Computed values

InGa3Sb4 (space group I-42m, No. 121) by LDA → bulk modulus 53 GPa
CdHgZnSe3 (space group Pmm2, No. 25) by PET-OMat-S (machine-learned potential) → bulk modulus 46 GPa